First-principles data

## Si0.5Ge0.5(100)-(2×1), with one Cl on each dimer atom, etch step (*Ge)(*Si)GeCl2 + HCl(g) → (*Si)GeCl3 + *GeH (HCl breaking the Ge-Ge back bond; once the site has reacted with 1 Cl2), at the Ge that starts bonded to Cl at 2.18, Cl at 2.27, Si at 2.44 and Ge at 2.52 Å, whose 2.52 Å bond breaks, 1.22 nm² cell
transition-state theory on HSE06-D3(BJ)//r2SCAN+rVV10 results
remark: r2SCAN+rVV10 missed its lab check on barriers; includes the strain of a crowded layer; one random arrangement of the alloy
log₁₀ of the barrier-crossing rate (s⁻¹ per free site) from the gas phase at 25 °C and 1 Torr: -21.1
log₁₀ of the barrier-crossing rate (s⁻¹ per free site) from the gas phase at 250 °C and 1 Torr: -10.5
log₁₀ of the barrier-crossing rate (s⁻¹ per free site) from the gas phase at 600 °C and 1 Torr: -4.8
decadic logarithm of the barrier-crossing rate constant in s⁻¹ from the adsorbed state at 25 °C: -14.7
decadic logarithm of the barrier-crossing rate constant in s⁻¹ from the adsorbed state at 250 °C: -3.3